First-principles data

Ni9LaSi3 (C2/m) was studied in DFT (r2SCAN), where its nearest-neighbour bond length d(Ni–Si) equals 2.30 Å and its nearest-neighbour bond length d(La–Ni) equals 2.86 Å.
Al2CuY (Cmcm) was studied in DFT (r2SCAN), where its nearest-neighbour bond length d(Cu–Al) equals 2.38 Å and its nearest-neighbour bond length d(Y–Cu) equals 3.13 Å.
Within r2SCAN+rVV10, PmLa2Rb3Se6 (C2/m) is found to have a nearest-neighbour bond length d(Pm–Se) of 2.97 Å, a nearest-neighbour bond length d(La–Se) of 3.02 Å and a nearest-neighbour bond length d(Rb–Se) of 3.43 Å.
Within DFT (r2SCAN), Ga2Mg3Ca2 (C2/m) is found to have a nearest-neighbour bond length d(Mg–Ga) of 2.83 Å and a nearest-neighbour bond length d(Ca–Ga) of 3.17 Å.
Zn2AgLa (Cmcm) was studied in DFT (r2SCAN), where its closest Zn–Zn contact distance equals 2.52 Å, its nearest-neighbour bond length d(Ag–Zn) equals 2.82 Å and its nearest-neighbour bond length d(La–Ag) equals 3.08 Å.
Within r2SCAN+rVV10, Au2Na3RbSb2 (Pm) is found to have a nearest-neighbour bond length d(Au–Sb) of 2.66 Å, a nearest-neighbour bond length d(Na–Sb) of 3.17 Å, a nearest-neighbour bond length d(Na–Au) of 3.36 Å and a nearest-neighbour bond length d(Rb–Au) of 3.44 Å.
C12H8CoN4O2 (P21/c) was studied in r2SCAN+rVV10, where its nearest-neighbour bond length d(C–H) equals 1.08 Å, its nearest-neighbour bond length d(C–O) equals 1.28 Å, its nearest-neighbour bond length d(C–N) equals 1.32 Å, its closest C–C contact distance equals 1.38 Å and its nearest-neighbour bond length d(Co–O) equals 2.05 Å.
Within DFT (r2SCAN), Al2MgSr6 (Immm) is found to have a closest Al–Al contact distance of 2.62 Å, a nearest-neighbour bond length d(Sr–Al) of 3.40 Å and a nearest-neighbour bond length d(Sr–Mg) of 3.69 Å.